Computed values

r2SCAN with HSE06's shift predicts that amorphous Hf51Al34La15 oxide (remark: a learned potential made the glass) has a calculated optical band gap E_g from the Tauc plot of 5.74 eV and an optical constant n at 633 nm of 1.970. r2SCAN with HSE06's shift predicts that amorphous Al2O3–SiO2–Ta2O5 (46.8 mol% Al2O3, 38.7 mol% SiO2, 14.5 mol% Ta2O5) (remark: a learned potential made the glass) has a calculated optical band gap E_g from the Tauc plot of 5.14 eV and an optical constant n at 633 nm of 1.725. r2SCAN with HSE06's shift predicts that amorphous TiO2–La2O3–Al2O3–Nb2O5 (63.9 mol% TiO2, 13.6 mol% La2O3, 12.2 mol% Al2O3, 10.2 mol% Nb2O5) (remark: a learned potential made the glass) has a calculated optical band gap E_g from the Tauc plot of 4.35 eV and an optical constant n at 633 nm of 2.161. r2SCAN with HSE06's shift predicts that amorphous Si35Te65 (at.%) (remark: a learned potential made the glass; this method failed a lab check: Tauc gap, between like materials) has a calculated optical band gap E_g from the Tauc plot of 1.12 eV.